First-principles data

Pt2PdTiSi3Ge (Pm, No. 6) / DFT-r2SCAN / mean density of states in a window of roughly ±0.4 eV centred on EF 0.425 states/eV per atom
WTaS2Se2 (P3m1, No. 156), Nb_Ta center, 1 in 4 / PBE+D3(BJ) / mean density of states in a window of roughly ±0.4 eV centred on EF 0.359 states/eV per atom
TiZrHf2N4 (Cmmm, No. 65) / DFT-PBE / mean density of states in a window of roughly ±0.4 eV centred on EF 0.373 states/eV per atom
LiCdGa2 (P2/m), neutral Ga vacancy (site 2 of 2), 24-atom cell / DFT-PBEsol (remark: doubtful: the k-mesh, or the interpolation on it, may be too coarse) / mean density of states in a window of roughly ±0.4 eV centred on EF 0.328 states/eV per atom